- 2,2,6,6-tetramethyl-3,5-heptanedione (enol) adsorbed on amorphous SiO2 with 2.1 OSiMe3 and 2.1 OH per nm², coverage 0.69 per nm², reacted: C12H23O2 (with CH3 from the surface, on Si): r2SCAN+rVV10 (remark: not checked against measurements; one small patch, and a learned potential made the glass; the surface is metastable, as it has a lower form; other products may be lower) energy of reactive adsorption from the gas phase, negative for exothermic adsorption -1.12 eV
- Fe⁻ production from gas-phase FeH by electron attachment with H atom loss: ωB97M-V//ωB97X-D3(BJ) (remark: not checked against measurements) thermodynamic energy threshold E$_{thr}$ at 0 K 1.95 eV
- F-doped amorphous In-Zn-O (one F_O, In:Zn = 5:1), n-type limit (E$_{F}$ at the CBM), ½F$_{2}$ and ½O$_{2}$ reservoirs, O site with pre-defect bonds to In of 2.08, 2.17, 2.28 and 2.29 Å: HSE06 (relaxed in HSE06) (remark: a learned potential made the glass; not checked against measurements; one site in one model) energy required to form the defect in charge state +1 -1.48 eV
- clean m-HfO$_{2}$(-111), surface Hf atom (bonded to 7 O, and to Cl of the adsorbate; 1.5 Å below the adsorbate-free surface's top heavy atom) beside the adsorbed product of the step HfCl3* → HfCl2* + Cl* (earlier: HfCl4 dissociates at its bond to Cl), surface coverage 0.76 nm⁻²: HSE06 ΔSCF on r2SCAN+rVV10 geometries (remark: its lab check passed, but had no case like this; its calibration, in a metal, may not carry over; the product may have lower forms; less sure for a transition metal in a compound) Hf 4f7/2 BE (vs. E$_{vac}$ of the adsorbate-free surface, one-point calibration to experiment) 21.58 eV